With r²SCAN+U, we obtain for CuLa8Mn7O24 (Pm-3m, No. 221) a volume of 12 Å³ per atom. With DFT (r2SCAN), we obtain for In12La3Zr (P4/mmm, No. 123) a bulk modulus B0 of 59 GPa. With r²SCAN+U, we obtain for CaMo3O13P3 (P21/m, No. 11) a d ln μ/d ln V of the magnetic moment μ of 0.07 and a K of 65.5 GPa. Calculations on CeCo2P2 (I4/mmm, No. 139) with DFT (r2SCAN) yield a Re εr at 633 nm wavelength of 6.3 and an absorptive part ε2 of the complex permittivity for 633 nm light of 25. With DFT (r2SCAN), we obtain for Ru3Ta4V (P4/mmm, No. 123) a mean Bader basin volume V_Bader of Ta of 14.4 Å^3, a mean Bader basin volume V_Bader of V of 11.5 Å^3 and a mean Bader basin volume V_Bader of Ru of 18.5 Å^3. With r²SCAN+rVV10, we obtain for As2RhSr2 (C2/m, No. 12) an intraband plasma frequency of 2.92 eV, a root-mean-square Fermi velocity of 3.92 ×10⁵ m/s, a ρ0 × λ of 24.5 ×10⁻¹⁶ Ω m², a minimum plasma energy ħω_p of 1.48 eV, a largest principal plasma frequency of 4.38 eV and a resistivity–mean free path product along the best axis of 11.5 ×10⁻¹⁶ Ω m². With DFT (r2SCAN), we obtain for As2RuTi6 (P-62m, No. 189) a local magnetic moment on Ru of -0.04 μB. Calculations on Ra3SeTe2 (P-3m1, No. 164) with hybrid DFT (HSE06) yield a calculated band gap of 2.6 eV. Calculations on zinc fluoride (Cmce, No. 64) with hybrid DFT (HSE06) yield a calculated Eg^dir of 6.53 eV and a calculated Eg^SOC of 6.52 eV. Experimentally, ZnF2 (P42/mnm) has a band gap of 7.0 eV. Calculations on MnO24P6Ti3 (R3, No. 146) with r²SCAN+U yield an intraband plasma frequency of 0.28 eV, a root-mean-square Fermi velocity of 0.46 ×10⁵ m/s, a ρ0 × λ of 313 ×10⁻¹⁶ Ω m², a minimum plasma energy ħω_p of 0.27 eV, a largest principal plasma frequency of 0.28 eV and a resistivity–mean free path product along the best axis of 305 ×10⁻¹⁶ Ω m². Calculations on IrNiY6 (Pmc21, No. 26) with DFT (r2SCAN) yield an intraband plasma frequency of 1.38 eV, a root-mean-square Fermi velocity of 1.40 ×10⁵ m/s, a ρ0 × λ of 41.0 ×10⁻¹⁶ Ω m², a minimum plasma energy ħω_p of 1.20 eV, a largest principal plasma frequency of 1.48 eV and a resistivity–mean free path product along the best axis of 36.2 ×10⁻¹⁶ Ω m². Calculations on Ti5TaN6 (C2/m) with DFT (r2SCAN) yield a mean Bader basin volume V_Bader of Ti of 7.8 Å^3, a mean Bader basin volume V_Bader of Ta of 10.4 Å^3 and a mean Bader basin volume V_Bader of N of 11.2 Å^3.